Simulation summary

crystal; case; theory; remark; result
a free-standing (111) film of 5 cation layers cut from polar orthorhombic (Pca21) Hf0.5Zr0.5O2; polar axis c, Hf and Zr in alternate planes, with 1 × (O replaced by 2 F) on each face per 45 Å² cell; PBEsol on r2SCAN+rVV10 geometries; not checked against measurements; "parent bulk phase energy with the monoclinic (P21/c) bulk set to zero 55.2 meV per cation; difference in vacuum energy level, positively poled face minus negatively poled face -1.36 eV"
free-standing ZrO2 slab (parent phase: polar orthorhombic Pca21, orientation: (111), cation layers: 5); bulk P along [001], NH-substituted surfaces (2 O replaced per 46 Å² on each); one-shot HSE06 on r2SCAN+rVV10 orbitals and geometries; not checked against measurements; parent bulk phase energy with the monoclinic (P21/c) bulk set to zero 62.4 meV per cation
free-standing HfO2 slab (parent phase: polar orthorhombic Pca21, orientation: (001), cation layers: 8); bulk P ∥ c, clean slab, +/− faces set by P as cut; r2SCAN+rVV10; not checked against measurements; parent bulk phase energy with the monoclinic (P21/c) bulk set to zero 44.8 meV per cation